| Compound | Symmetry | System | Method | Remark | Result | measured |
|---|---|---|---|---|---|---|
| AlGaO3 | R32 | neutral Al vacancy, 40-atom cell | DFT (PBEsol) | - | total spin moment ms of the cell 3 Bohr magnetons; highest spin magnetic moment among all atomic sites 0.323 Bohr magnetons | - |
| ordered WTe1.5S0.5 | - | two-dimensional crystal | HSE06 hybrid DFT | doubtful: the step to a band edge, which was taken from another method's bands, may not hold here | CBM depth below vacuum 4.65 eV | - |
| ordered Cd0.5Zn0.5S0.5Se0.5 | P3m1, #156 | (11-20)-oriented surface, slab thickness = 4.1 Å | HSE06@PBE | - | ionisation energy 6.83 eV | - |
| molybdenum mononitride | P63/mmc, #194 | - | DFT (PBEsol) | - | density of states N(E) averaged over approximately EF ± 0.4 eV 0.402 states/eV per atom | - |
| C40 vanadium disilicide | - | (0001)-oriented surface, slab thickness = 6.3 Å | DFT (PBEsol) | - | mean distance to the closest neighbouring atom 2.473 Å; height difference between the highest and lowest nuclei in the film 4.327 Å; min. internuclear distance 2.425 Å | - |
| hcp Cd | P63/mmc | (10-11) surface, 11.9 Å film | PET-MAD-S 1.6 (machine-learned potential) | doubtful: the cells may differ in a second way, such as a distortion that only some of them made, so their differences needn't come from the stated change | surface energy σ 0.53 J m⁻² | Cd (phase not stated): mean surface energy 0.67 J/m² (573 K) |
| nickel disilicide | R-3m, #166 | with -2% equibiaxial strain applied parallel to (111) | DFT (PBE) | - | density of states N(E) averaged over approximately EF ± 0.4 eV 0.298 states/eV per atom | - |
| In3GaAl2N6 | P1, #1 | Ga_Al (q = 0) (site 2 of 2), simulation box of 24 atoms | HSE06 hybrid DFT | - | calculated widest gap in the density of states around EF 1.985 eV; calculated energy of the lowest unoccupied state relative to the highest occupied state 1.985 eV | - |
| lonsdaleite germanium | - | (10-10)-oriented surface, H-terminated 10.4 Å slab | HSE06 hybrid DFT | - | ionisation energy 4.68 eV | - |
| HfSeTe | P3m1, #156 | - | PBE+D3(BJ) | - | length of lattice vector a 3.793 Å; lattice parameter c 6.371 Å | - |
| LuGa3 | Pm-3m | (111) surface, 7.2 Å film | r2SCAN meta-GGA | - | calculated band-gap energy 0.00 eV | bulk LuGa3 (Pm-3m): band gap 0 eV (a metal, no gap) |
| ordered Sc0.6In0.2Ga0.2N | R3m, #160 | - | r2SCAN meta-GGA | - | ΔEf -1.30 eV/atom | - |